## In₂STe₂ (space group No. 166)
rev-vdW-DF2 results
formation energy: -0.30 eV per atom

## TaWMo2Se8 (space group P-6m2), +3% biaxial strain in the (0001) plane
r²SCAN results
density of states within about 0.4 eV of the Fermi level: 0.198 states/eV per atom

## La2TaNbO8 (space group C2)
SCAN results
mean electron effective mass: 2.86 electron masses

## Ni₃Fe (space group No. 59), -3% (001) biaxial strain
AM05 results
spin polarisation near the Fermi level: -57.82 %
largest spin moment on one atom: 2.658 μB
experiment: unstrained Fe0.25Ni0.75 (Pm-3m): ordered moment 3.1 μB (single crystal, for Fe, 300 K, atomically ordered, neutron scattering)

## PtZn₇Ag (space group No. 42)
HSE results
volume: 14.9 Å³ per atom

## PbH₄ (space group No. 15), under 2 GPa pressure
GW (G0W0 from r²SCAN) results
computed smallest direct gap: 6.120 eV

## Nb₂Co₂GeGa (space group No. 26), in the Nb₂Co₂GeSi lattice
GGA-PBEsol results
computed band gap: 0.00 eV

## Mg4HfGeO8 (space group C2/m)
SevenNet-l3i5 (machine-learned potential) results
volume: 11.4 Å³ per atom

## Ga3AlN2As2 (space group P3m1)
r²SCAN results
remark: doubtful: the result may have an error that comes from the set-up or the analysis
mean distance from the Ga site to its first shell of neighbours: 2.182 Å

## Mg₃Y₃PtAgAl (space group No. 174)
GGA-PBEsol results
reflectance at 589 nm: 61.14 %
refractive index at 589 nm: 2.270
extinction coefficient at 589 nm: 3.560
refractive index at 193 nm: 0.925
extinction coefficient at 193 nm: 1.937

## C₃H₅N₉ (space group No. 2), +1.5% (001) biaxial strain
HSEsol results
computed band gap: 4.58 eV

## InGa₄PAs₄ (space group No. 160), under 6 GPa pressure
GW (G0W0 from r²SCAN) results
computed band gap: 1.36 eV